Calculated properties

At the rVV10 level, HfNbSn2S4Se4 (P-1) shows an electronic density of states near the Fermi level (within about 0.4 eV) of 0.321 states/eV per atom and a highest Γ-point phonon frequency of the simulation cell of 277.8 cm^-1.
According to HSE06 hybrid DFT, monoclinic InSc3Sr2O8 (Cm) has a theoretical E_gap of 4.75 eV.
At the GGA-PBEsol level, tetragonal AuHf (P4/mmm) shows a resistivity ρ at 300 K of 20.9 μΩ-cm.
According to r²SCAN+rVV10, monoclinic Bi2STeSe (P2/m) (remark: without LO-TO splitting) has an ω_max(Γ) of 214 cm^-1.
At the GGA-PBEsol level, tetragonal Hf2Si (I4/mcm) (remark: doubtful) shows an electronic density of states near the Fermi level (within about 0.4 eV) of 0.441 states/eV per atom.
According to r2SCAN meta-GGA, GaAlN2 (Pmmn) (+3% shear strain between [010] and [001]) has a mean nearest-neighbour (NN) spacing of 2.036 Å, a shortest Ga–X distance (X in the first shell) of 2.062 Å and a first-shell Ga bond distance (max.) of 2.118 Å.
According to r2SCAN meta-GGA, orthorhombic AgW5 (Cmmm) (biaxially strained by -2% in the (001) plane) has a lowest q = 0 optical phonon frequency ν_opt (minus sign if imaginary) of 65.92 cm^-1.
At the PET-MAD-S 1.6+D3(BJ) (machine-learned potential) level, rhombohedral Al5N2P3 (R3m) (remark: without LO-TO splitting) shows an ω_max(Γ) of 754 cm^-1.